Compound  System  Functional  Remark  Result
non-crystalline In–Ga–Zn oxide with [In]:[Ga]:[Zn] = 1:3:2  O atom (bonded to 1 Ga and 2 Zn; 2.71 Å from the defect) at interstitial H (charge +1; as a hydroxyl; nearest metals Zn at 2.2 Å, Zn at 2.4 Å, Ga at 2.4 Å, Zn at 2.5 Å and Zn at 2.5 Å)  LAK on r2SCAN geometries  such values missed their lab check; a learned potential made the glass  C_Q (e²qQ/h) of ¹⁷O 3.96 MHz
amorphous Ga-Zn oxide (Ga:Zn = 1:5)  O atom (bonded to 4 Zn; 3.32 Å from the defect) at an O vacancy (charge +2; the missing O was bonded to 4 Zn; nearest metals Zn at 2.3 Å, Zn at 2.7 Å, Zn at 2.8 Å, Zn at 3.4 Å and Zn at 3.7 Å)  HSE06 on r2SCAN geometries  such values missed their lab check; a learned potential made the glass  C_Q (e²qQ/h) of ¹⁷O 2.19 MHz
Ga₂O₃ in the amorphous phase  O atom (bonded to 3 Ga; 3.59 Å from the defect) at an O vacancy (charge +2; the missing O was bonded to 3 Ga; nearest metals Ga at 1.8 Å, Ga at 2.2 Å, Ga at 2.4 Å, Ga at 2.4 Å and Ga at 3.2 Å)  LAK on r2SCAN geometries  such values missed their lab check; a learned potential made the glass; includes a lasting rearrangement of the glass  C_Q (e²qQ/h) of ¹⁷O 5.78 MHz
amorphous ternary oxide containing indium and gallium in a mole ratio of 1 to 2  O atom (bonded to 1 In and 2 Ga; 3.05 Å from the defect) at interstitial H (charge -1; as a hydroxyl; nearest metals Ga at 2.3 Å, Ga at 2.6 Å, Ga at 2.7 Å, In at 2.8 Å and Ga at 3.1 Å)  LAK on r2SCAN geometries  such values missed their lab check; a learned potential made the glass; metals trap two of the electrons, and in HSE06 such forms are almost never as stable as charge +1; includes a lasting rearrangement of the glass  C_Q (e²qQ/h) of ¹⁷O 5.01 MHz
amorphous ternary oxide containing gallium and zinc in a mole ratio of 1 to 1  O atom (neighbours Ga at 1.89 Å (which has 4 O), Ga at 1.94 Å (5 O), Zn at 1.99 Å (3 O), Zn at 2.18 Å (4 O); 2.5 Å from the defect) at an O vacancy (charge 0; the missing O was bonded to 1 Ga and 3 Zn; nearest metals Zn at 1.5 Å, Ga at 1.7 Å, Zn at 1.8 Å, Zn at 2.5 Å and Ga at 3.3 Å)  r²SCAN  such values missed their lab check; a learned potential made the glass  C_Q (e²qQ/h) of ¹⁷O 2.66 MHz; electric-field-gradient (EFG) asymmetry η 0.53
amorphous In-Ga-Zn oxide (In:Ga:Zn = 1:3:6)  O atom (bonded to 1 In, 1 Ga and 1 Zn; 3.93 Å from the defect) at interstitial H (charge +1; as a hydroxyl; nearest metals Zn at 2.4 Å, Ga at 2.5 Å, Zn at 2.6 Å, Zn at 2.8 Å and Zn at 2.9 Å)  HSE06 on r2SCAN geometries  such values missed their lab check; a learned potential made the glass; the sign means little, as η is near 1  C_Q (e²qQ/h) of ¹⁷O -4.93 MHz
InGaZnO₄ in the amorphous phase  O atom (bonded to 1 Ga and 2 Zn; 3.25 Å from the defect) at an O vacancy (charge +2; the missing O was bonded to 1 In, 1 Ga and 1 Zn; nearest metals In at 2.2 Å, Ga at 2.4 Å, Zn at 2.7 Å, Zn at 2.8 Å and In at 3.2 Å)  r²SCAN  such values missed their lab check; a learned potential made the glass  C_Q (e²qQ/h) of ¹⁷O 4.34 MHz; electric-field-gradient (EFG) asymmetry η 0.65
amorphous ternary oxide containing indium and gallium in a mole ratio of 2 to 1  O atom (bonded to 2 In and 1 Ga; 3.44 Å from the defect) at an O vacancy (charge 0; the missing O was bonded to 1 In and 2 Ga; nearest metals In at 1.7 Å, Ga at 1.8 Å, Ga at 2.5 Å, Ga at 3.3 Å and In at 3.4 Å)  HSE06 on r2SCAN geometries  such values missed their lab check; a learned potential made the glass; includes a lasting rearrangement of the glass  C_Q (e²qQ/h) of ¹⁷O 4.78 MHz
non-crystalline In–Ga–Zn oxide with [In]:[Ga]:[Zn] = 3:1:2  O atom (bonded to 2 In and 1 Zn at 1.92 to 2.10 Å), undefected host, quenched structure no. 1  r2SCAN with semicore states  such values missed their lab check; a learned potential made the glass  C_Q (e²qQ/h) of ¹⁷O 4.10 MHz
amorphous Ga-Zn oxide (Ga:Zn = 2:1)  O atom (neighbours Ga at 1.85 Å (which has 4 O), Ga at 1.90 Å (3 O), Ga at 1.90 Å (4 O); 2.47 Å from the defect) at an O vacancy holding one H (charge +1; as H on metal; the missing O was bonded to 3 Ga; nearest metals Ga at 1.8 Å, Ga at 2.0 Å, Ga at 2.3 Å, Ga at 3.3 Å and Zn at 3.4 Å)  LAK on r2SCAN geometries  such values missed their lab check; a learned potential made the glass  C_Q (e²qQ/h) of ¹⁷O 5.33 MHz; electric-field-gradient (EFG) asymmetry η 0.12
amorphous ternary oxide containing gallium and zinc in a mole ratio of 5 to 1  O atom (bonded to 3 Ga; 3.71 Å from the defect) at interstitial H (charge -1; as a hydroxyl; nearest metals Ga at 2.3 Å, Zn at 2.4 Å, Ga at 2.5 Å, Ga at 2.6 Å and Ga at 2.7 Å)  HSE06 on r2SCAN geometries  such values missed their lab check; a learned potential made the glass; metals trap two of the electrons, and in HSE06 such forms are almost never as stable as charge +1; includes a lasting rearrangement of the glass  C_Q (e²qQ/h) of ¹⁷O 5.86 MHz
amorphous ternary oxide containing indium and zinc in a mole ratio of 1 to 1  O atom (bonded to 3 In; to 4 In without the defect; 2.84 Å from the defect) at interstitial H (charge -1; as H on metal; nearest metals In at 1.7 Å, In at 1.9 Å, In at 2.7 Å, In at 2.8 Å and In at 3.4 Å)  LAK on r2SCAN geometries  such values missed their lab check; a learned potential made the glass; usually not the lowest form at this charge  C_Q (e²qQ/h) of ¹⁷O 3.67 MHz
non-crystalline In–Ga–Zn oxide with [In]:[Ga]:[Zn] = 2:1:3  O atom (bonded to 2 In, 1 Ga and 1 Zn at 1.86 to 2.35 Å), undefected host, quenched structure no. 1  HSE06 on r2SCAN geometries  such values missed their lab check; a learned potential made the glass  C_Q (e²qQ/h) of ¹⁷O -3.46 MHz
non-crystalline In–Ga–Zn oxide with [In]:[Ga]:[Zn] = 5:1:6  O atom (bonded to 3 In and 1 Zn; 2.91 Å from the defect) at an O vacancy (charge 0; the missing O was bonded to 2 In and 2 Zn; nearest metals Zn at 2.1 Å, In at 2.3 Å, Zn at 2.3 Å, In at 2.5 Å and Zn at 2.9 Å)  HSE06 on r2SCAN geometries  such values missed their lab check; a learned potential made the glass; it may ionize in a larger cell  C_Q (e²qQ/h) of ¹⁷O 2.03 MHz
non-crystalline In–Ga–Zn oxide with [In]:[Ga]:[Zn] = 4:1:1  O atom (bonded to 3 In; 2.58 Å from the defect) at interstitial H (charge -1; as H on metal; nearest metals In at 1.8 Å, In at 2.0 Å, In at 2.4 Å, In at 3.2 Å and In at 3.6 Å)  r²SCAN  such values missed their lab check; a learned potential made the glass; the structure isn't a minimum in HSE06; usually not the lowest form at this charge; includes a lasting rearrangement of the glass; the sign means little, as η is near 1  C_Q (e²qQ/h) of ¹⁷O 4.63 MHz; electric-field-gradient (EFG) asymmetry η 0.98
non-crystalline In–Ga–Zn oxide with [In]:[Ga]:[Zn] = 2:1:1  O atom (neighbours Ga at 1.98 Å (which has 5 O), Ga at 2.04 Å (5 O), Zn at 2.11 Å (4 O), In at 2.15 Å (5 O); 2.53 Å from the defect) at an O vacancy holding one H (charge +1; as H on metal; the missing O was bonded to 1 In, 1 Ga and 1 Zn; nearest metals Zn at 1.7 Å, In at 2.1 Å, Ga at 2.5 Å, Ga at 3.0 Å and Zn at 3.6 Å)  HSE06 on r2SCAN geometries  such values missed their lab check; a learned potential made the glass; includes a lasting rearrangement of the glass  C_Q (e²qQ/h) of ¹⁷O 3.40 MHz; electric-field-gradient (EFG) asymmetry η 0.56